First-principles data

Task: estimate the DFT-LDA result for a Zr-on-U substitution in orthorhombic Al3Ni2U (Cmmm, No. 65) (site fraction 1/6).
Answer: DOS within ~0.4 eV of E_F 1.109 states/eV per atom, near-E_F spin polarization 9.12 %, net spin magnetisation per cell 1.622 Bohr magnetons and maximum site-projected spin moment 1.497 Bohr magnetons

Q: What does r2SCAN meta-GGA give for Cd substituting for Zn in Sc4Co3Zn (P4/mmm) (1 in 4)?
A: The DOS within ~0.4 eV of E_F is 0.492 states/eV per atom, the near-E_F spin polarization is 19.94 % and the maximum site-projected spin moment is 1.234 Bohr magnetons.

Task: estimate the r2SCAN+rVV10 result for a Li-on-Pd substitution (site 3 of 3) in orthorhombic Au2CuPd5 (Pbam, No. 55) (site fraction 1/20).
Answer: DOS within ~0.4 eV of E_F 0.894 states/eV per atom

Q: What does r2SCAN+SOC give for orthorhombic CPtSc3 (Imma, No. 74)?
A: The DOS within ~0.4 eV of E_F is 0.734 states/eV per atom.